In4GeO8 (space group C2/m) | r2SCAN+rVV10 | atomic volume: 12.9 Å³ per atom